1. 2H-MoS2 (P6_3/mmc), (C_S–N_S) defect complex, 2H stacking, cell parameters taken from experiment, defect charge -1: r2SCAN (remark: such values missed their lab check, which had only other elements) initial-state Mo 3d binding-energy shift from the perfect crystal (mean over 3 atoms 1.9 Å from the defect's centre) -0.58 eV, initial-state S 2p binding-energy shift from the perfect crystal (mean over 11 atoms 3.5 Å from the defect's centre) -0.48 eV